Computed values

## ordered Cr3Sn0.5Si0.5 [P-3]
HSEsol results
remark: doubtful: it includes the strain energy of another functional's geometry
energy relative to the Pm-3 order: -17.28 meV/atom

## RbRaF6 [P-3]
hybrid DFT (HSE06) results
remark: doubtful: it includes the strain energy of another functional's geometry
energy relative to the Pm-3 order: -164.7 meV/atom